crystal & symmetry & system & functional & result \\
\hline
orthorhombic HgCd2S2Se & Cmc21, orthorhombic & - & HSE06 & theoretical bandgap 1.4 eV \\
CaPd2InGa & - & (100) film, about 9 Å thick (on the ordered crystal's own axes), with Sn for the outermost Ga & PBEsol & N(E) within ~0.2 eV of EF 0.584 states/eV per atom \\